Simulation summary

Task: estimate the transition-state theory on ωB97M-V//r²SCAN+rVV10 result for H2 adsorbed on amorphous Si3N4 with 4.3 NH2 and 4.3 NH per nm², carrying the product of Ru(PhEt)(Et-chd) → Ru(PhEt)* + Et-chd (1.16 nm² cell, gas at 10 Pa) (remark: not checked against measurements; includes a rearrangement of the surface; one patch of a glass that a learned potential made; the precursor's own reaction is doubtful; the reference surface relaxed to a lower form; the slab has a lower form).
Answer: log10 of the equilibrium site occupancy (fraction of sites) by the intact molecule at 250 °C, neglecting reactions -6.0

Task: estimate the rev-vdW-DF2//r²SCAN+rVV10 result for MoO2Cl2 adsorbed on a full inhibitor layer of (dimethylamino)trimethylsilane (bound by SiMe3(NMe2) + H* → SiC3H9* + C2H7N; 2.8 per nm²), less one molecule per cell, on hydroxylated (0001) surface of wurtzite ZnO with 5.6 bridging OH groups per nm² (1.44 nm² surface unit cell) (remark: not checked against measurements; includes a rearrangement of the surface; the polar slab has an unscreened field).
Answer: molecular E_ads, negative for exothermic adsorption -2.00 eV

Q: What does optB88-vdW//r²SCAN+rVV10 give for the reaction C8H18O3P* + H2O → OctPO3H2 + OH* at a full inhibitor layer of octylphosphonic acid (bound by OctPO3H2 → PC8H18O3* + ½ H2; 5.4 per nm²) on bare Cu(111) (1.48 nm² cell) (remark: r2SCAN+rVV10 missed its lab check on layers' densities and losses; a higher saddle may lie on the way; an unconfirmed saddle; includes a rearrangement of the surface; other bonds change too)?
A: The E_a from the adsorbed state is 0.66 eV.

Q: What does rev-vdW-DF2//r²SCAN+rVV10 give for the reaction [C2H3O2]* + CoCp2 → C5H5* + [C2H3O2]Co(C5H5)* (CoCp2 = bis(cyclopentadienyl)cobalt) at a full inhibitor layer of acetic acid (bound by AcOH → C2H3O2* + ½ H2; 6.8 per nm²) on bare (0001) face of cobalt (1.47 nm² surface unit cell) (remark: not checked against measurements; a structure isn't fully relaxed; from a constrained structure, not a true saddle)?
A: The E_TS relative to the separated reactants is 3.77 eV.

Q: What does optB88-vdW//r²SCAN+rVV10 give for the reaction [C4H9S]* + HfCl4 → Cl* + [C4H9S]HfCl3* at a full inhibitor layer of butanethiol (bound by BuSH → C4H9S* + ½ H2; 5.3 per nm²), less one molecule per cell, on W(110), with half a layer of O in threefold hollows (2×1) (1.70 nm² cell) (remark: not checked against measurements; the reference layer relaxed to a lower form; the top may be a constrained point on the way into the layer)?
A: The E_TS relative to the separated reactants is 0.62 eV.

Task: estimate the HSE06-D3(BJ)//r²SCAN+rVV10 result for the reaction O-H* + Ru(tmm)(CO)3 → O-Ru(CO)3(tmm·H)* (Ru(tmm)(CO)3 = tricarbonyl(trimethylenemethane)ruthenium) at a full inhibitor layer of (dimethylamino)trimethylsilane (bound by SiMe3(NMe2) + H* → SiC3H9* + C2H7N; 3.3 per nm²), less one molecule per cell, on Si0.5Ge0.5(100), with OH on each dimer's Si and H on its Ge, on alternate sides of the row (1.22 nm² cell) (remark: not checked against measurements; one random arrangement of the alloy).
Answer: E_TS relative to the separated reactants 1.00 eV, E_a from the adsorbed state 1.59 eV, ΔE‡ shift of the TS level by the inhibitor (inhibited − uninhibited, best site on each) 0.58 eV and adsorbed-product state energy with respect to the isolated reactants -0.05 eV

Task: estimate the transition-state theory on optB88-vdW//r²SCAN+rVV10 result for H2O adsorbed on a full inhibitor layer of 3-hexyne (bound by hexyne + H* → C6H11*; 2.7 per nm²) on amorphous WO3 with 4.1 OH/nm² (model of the native oxide on W) (1.46 nm² surface unit cell) (remark: r2SCAN+rVV10 missed its lab check on layers' densities and losses; one patch of a glass that a learned potential made).
Answer: E_a(molecular desorption, 250 °C) in the Arrhenius rate law 0.35 eV, log10 of the rate coefficient for molecular desorption in s⁻¹ at 150 °C 11.2, log10 of the rate coefficient for molecular desorption in s⁻¹ at 250 °C 12.1, log10 of the rate coefficient for molecular desorption in s⁻¹ at 350 °C 12.6 and log10 of the rate coefficient for molecular desorption in s⁻¹ at 450 °C 13.0

Q: What does transition-state theory on r²SCAN+rVV10 give for the reaction C6H15Si* + H2O → C6H16OSi + H* at a full inhibitor layer of butyl(dimethylamino)dimethylsilane (bound by SiMe2(nBu)(NMe2) + H* → SiC6H15* + C2H7N; 2.1 per nm²) on a-SiO2 slab with 4.1 surface OH per nm² (1.45 nm² slab cell, gas phase at 10 Pa) (remark: this method missed its lab check on layers' densities and losses; one patch of a glass that a learned potential made; the slab has a lower form)?
A: The k_B T² d ln k_des/dT for the gaseous product at 250 °C is 0.99 eV, the lg(A/s⁻¹), desorption of the gaseous product, T = 250 °C is 18.9 and the base-10 logarithm of the product desorption rate constant in s⁻¹ at 250 °C is 9.4.

Task: estimate the transition-state theory on optB88-vdW//r²SCAN+rVV10 result for the reaction MoOCl4 → MoOCl3* + Cl* on bare Ru(10-10) (0.92 nm² cell, gas at 10 Pa) (remark: r2SCAN+rVV10 missed its lab check on sticking probabilities; a bond of the adsorbed molecule is much longer than in the gas; its electronic state is in doubt; other bonds change too; r2SCAN+rVV10's magnetism here may be an artefact).
Answer: log10(net TOF / s⁻¹) at 150 °C, without competing reactions 4.2, log10(net TOF / s⁻¹) at 250 °C, without competing reactions 4.2, log10(net TOF / s⁻¹) at 350 °C, without competing reactions 4.1 and log10(net TOF / s⁻¹) at 450 °C, without competing reactions 4.1

Q: What does transition-state theory on optB88-vdW//r²SCAN+rVV10 give for the reaction O-[C3H9Si]* + InMe3 → O-InMe2* + [C3H9Si]Me (InMe3 = trimethylindium) at a full inhibitor layer of (dimethylamino)trimethylsilane (bound by SiMe3(NMe2) + H* → SiC3H9* + C2H7N; 2.7 per nm²) on a-Al2O3 slab with 7.2 surface OH per nm² (1.11 nm² slab cell, gas phase at 10 Pa) (remark: not checked against measurements; one patch of a glass that a learned potential made; the slab has a lower form; with estimated vibrations)?
A: The log10 of the surface reaction rate constant relative to the adsorbed state, k in s⁻¹, T = 250 °C is -7.2.

Task: estimate the r²SCAN+rVV10 result for the reaction N-H* + Hf(NEtMe)4 → N-Hf(NEtMe)3* + HNEtMe (Hf(NEtMe)4 = tetrakis(ethylmethylamido)hafnium) on Si(100)-(2×1):NH2,H (one pair per dimer, NH2 confined to one side of the dimer row) (1.18 nm² surface unit cell).
Answer: length of the new Hf-N bond in the product 2.04 Å

Q: What does rev-vdW-DF2//r²SCAN+rVV10 give for the reaction Ru(tmm)(CO)3 → Ru(tmm)(CO)2* + CO* (Ru(tmm)(CO)3 = tricarbonyl(trimethylenemethane)ruthenium) at a full inhibitor layer of p-toluidine (bound by toluidine → C7H8N* + ½ H2; 5.6 per nm²), less one molecule per cell, on clean (100)-oriented TiN surface (1.78 nm² surface unit cell) (remark: not checked against measurements; from a constrained structure, not a true saddle; its electronic state is in doubt)?
A: The E_a from the adsorbed state is 5.10 eV.

Q: What does rev-vdW-DF2//r²SCAN+rVV10 give for the reaction O-[C6H11]* + MoCl5 → O-MoCl4* + [C6H11]Cl* at a full inhibitor layer of 3-hexyne (bound by hexyne + H* → C6H11*; 2.8 per nm²) on wurtzite CoO(0001) with 5.7 bridging OH per nm² (a model of cobalt's native oxide) (1.40 nm² cell) (remark: not checked against measurements; a product has no bond to the surface, and might desorb; a surface atom is drawn up, over an unknown barrier; its electronic state is in doubt; other bonds change too; this method nearly closes the oxide's gap)?
A: The adsorbed-product state energy with respect to the isolated reactants is -1.17 eV.

Q: What does transition-state theory on rev-vdW-DF2//r²SCAN+rVV10 give for the reaction Cl* + Hf(MeCp)2Me(OMe) → Me* + Hf(MeCp)2Cl(OMe) (Hf(MeCp)2Me(OMe) = methoxo(methyl)bis(methylcyclopentadienyl)hafnium) on (-111) facet of monoclinic HfO2 bearing 2.3 terminal and 6.9 bridging chlorine atoms per square nanometer (1.31 nm² slab cell, gas phase at 10 Pa) (remark: this method missed its lab check on sticking probabilities; includes the strain of a crowded layer)?
A: The log10(net TOF / s⁻¹) at 150 °C, without competing reactions is -18.1, the log10(net TOF / s⁻¹) at 250 °C, without competing reactions is -15.5, the log10(net TOF / s⁻¹) at 350 °C, without competing reactions is -13.6 and the log10(net TOF / s⁻¹) at 450 °C, without competing reactions is -12.3.

Q: What does transition-state theory on rev-vdW-DF2//r²SCAN+rVV10 give for the reaction MoO2Cl2 → MoOCl2* + O* at a full inhibitor layer of aniline (bound by aniline → C6H6N* + ½ H2; 3.0 per nm²) on bare (111) face of rhodium (0.99 nm² slab cell, gas phase at 10 Pa) (remark: not checked against measurements; an unconfirmed saddle; its electronic state is in doubt; r2SCAN+rVV10's magnetism here may be an artefact; with estimated vibrations)?
A: The log10 of the surface reaction rate constant relative to the adsorbed state, k in s⁻¹, T = 400 °C is 2.1.

Task: estimate the RPBE//r²SCAN+rVV10 result for the reaction Ru(EtCp)2 → C14H17Ru* + H* (by C-H scission; Ru(EtCp)2 = bis(ethylcyclopentadienyl)ruthenium) on clean NiSi(010) (Pnma setting, b the shortest axis) (1.13 nm² surface unit cell) (remark: r2SCAN+rVV10 missed its lab check on barriers; a higher saddle may lie on the way; crowded by its periodic images; the slab has a lower form).
Answer: E_TS relative to the separated reactants 1.46 eV

Q: What does r²SCAN+rVV10 give for the reaction MoO(OH)(acac)2* + H2 → MoHO(OH)(acac)* + Hacac on AlN(0001), with NH2 on three in four of the top Al atoms and NH3 on the rest, carrying the product of N-H* + MoO2(acac)2 → N-MoO(OH)(acac)2* (1.00 nm² surface unit cell) (remark: not checked against measurements; the polar slab has an unscreened field; the precursor's own reaction is doubtful)?
A: The adsorbed-product state energy with respect to the isolated reactants is -0.04 eV, the net reaction energy with reactants and products at infinite separation is 0.89 eV and the ΔE_des (gaseous product) is 0.93 eV.

Q: What does transition-state theory on optB88-vdW//r²SCAN+rVV10 give for the reaction [C4H12NSi]* + Ru(tmm)(CO)3 → [C4H12NSi]Ru(tmm)(CO)2* + CO (Ru(tmm)(CO)3 = tricarbonyl(trimethylenemethane)ruthenium) at a full inhibitor layer of bis(dimethylamino)dimethylsilane (bound by SiMe2(NMe2)2 + H* → SiC4H12N* + C2H7N; 2.0 per nm²) on amorphous MoO3 with 4.1 OH per nm² (a model of molybdenum's native oxide) (1.46 nm² cell, gas at 10 Pa) (remark: not checked against measurements; one patch of a glass that a learned potential made; with estimated vibrations)?
A: The base-10 logarithm of the product desorption rate constant in s⁻¹ at 250 °C is 12.8.

Task: estimate the transition-state theory on r²SCAN+rVV10 result for tetrakis(dimethylamido)hafnium adsorbed on a full inhibitor layer of aniline (bound by aniline → C6H6N* + ½ H2; 3.9 per nm²) on bare TaN(100) (cubic, distorted) (1.54 nm² slab cell, gas phase at 10 Pa) (remark: not checked against measurements; its electronic state is in doubt; the ideal slab's distortion is peculiar to this cell; with estimated vibrations).
Answer: log10 of the equilibrium site occupancy (fraction of sites) by the intact molecule at 250 °C, neglecting reactions -8.2

Q: What does r²SCAN+rVV10 give for the reaction C9H13O3Si* + H2 → SiPh(OMe)3 + H* at a full inhibitor layer of trimethoxy(phenyl)silane (bound by SiPh(OMe)3 → SiC9H13O3* + ½ H2; 1.3 per nm²) on bare Mo(110) (1.54 nm² cell) (remark: this method missed its lab check on layers' densities and losses; a barrierless path may exist)?
A: The E_a from the adsorbed state is 0.37 eV, the E_TS relative to the separated reactants is -0.01 eV and the highest barrier measured from an on-path minimum is 1.58 eV.

Task: estimate the rev-vdW-DF2//r²SCAN+rVV10 result for the reaction C3H9OSi* + H* → C3H10OSi at a full inhibitor layer of (dimethylamino)trimethylsilane (bound by SiMe3(NMe2) + H* → SiC3H9* + C2H7N; 2.3 per nm²) on rutile SnO2(110), hydroxylated (terminal OH: 4.7 nm⁻², bridging OH: 4.7 nm⁻²) (1.29 nm² surface unit cell) (remark: r2SCAN+rVV10 missed its lab check on layers' densities and losses; sensitive to the slab's thickness).
Answer: ΔE_rxn to the adsorbed products 0.28 eV, ΔE_rxn to the separated products 2.20 eV and ΔE_des (gaseous product) 1.92 eV

Q: What does HSE06-D3(BJ)//r²SCAN+rVV10 give for the reaction Zr(NMe2)4 → Zr(NMe2)3* + NMe2* (Zr(NMe2)4 = tetrakis(dimethylamido)zirconium) at a full inhibitor layer of butanethiol (bound by BuSH + OH* → C4H9S* + H2O; 3.0 per nm²), less one molecule per cell, on hydroxylated m-ZrO2(-111) with 4.5 × 10¹⁴ bridging OH/cm² (1.33 nm² surface unit cell) (remark: not checked against measurements; a lower path may exist; the top may be a constrained point on the way into the layer; the top of the way in, as none of the reaction's own was located)?
A: The E_TS relative to the separated reactants is -1.11 eV and the ΔE‡ shift of the TS level by the inhibitor (inhibited − uninhibited, best site on each) is 0.84 eV.

Q: What does transition-state theory on r²SCAN+rVV10 give for H2O adsorbed on a full inhibitor layer of butylphosphonic acid (bound by BuPO3H2 → PC4H10O3* + ½ H2; 4.8 per nm²) on bare (111) face of platinum (1.67 nm² surface unit cell) (remark: this method missed its lab check on layers' densities and losses)?
A: The E_a(molecular desorption, 250 °C) in the Arrhenius rate law is 0.30 eV, the log10 of the prefactor of molecular desorption in s⁻¹ at 250 °C is 15.8, the log10 of the rate coefficient for molecular desorption in s⁻¹ at 150 °C is 12.2 and the log10 of the rate coefficient for molecular desorption in s⁻¹ at 250 °C is 12.9.